When the complex formed by substitutional Au and the C interstitial (Au_Si–Cᵢ) in silicon (charge -2, spin 1/2, about Cs symmetry, nucleus: Au with 5 Si at 2.42 to 2.52 Å, part of the defect, 3.48 Å from the atom with the most spin) is calculated with DD-PBE0 on HSE06 geometries (remark: transition-metal guests' couplings missed their lab check; another electronic state than HSE06's), the isotropic part of the ¹⁹⁷Au hyperfine tensor is -12.3 MHz and the gold-197 anisotropic hf parameter b (A∥ = a + 2b) is 9.82 MHz.
When the Au interstitial (Auᵢ) in monoclinic hafnium oxide (P2₁/c) (charge 0, spin 1/2, about C1 symmetry, nucleus: Au with 3 O at 2.17 to 2.35 Å and 4 Hf at 2.59 to 2.81 Å, part of the defect and with the most spin) is calculated with r2SCAN on HSE06 geometries (remark: transition-metal guests' couplings missed their lab check; this charge is never the stable one), the isotropic part of the ¹⁹⁷Au hyperfine tensor is 1648 MHz and the gold-197 anisotropic hf parameter b (A∥ = a + 2b) is 3.62 MHz.
When the Au interstitial (Auᵢ) in β-silicon nitride (P6₃/m) (charge 0, spin 1/2, about C3h symmetry, nucleus: Au with 9 N at 2.54 to 2.88 Å and 3 Si at 2.70 Å, part of the defect and with the most spin) is calculated with HSE06 (remark: transition-metal guests' couplings missed their lab check), the isotropic part of the ¹⁹⁷Au hyperfine tensor is 2562 MHz and the gold-197 anisotropic hf parameter b (A∥ = a + 2b) is 0.97 MHz.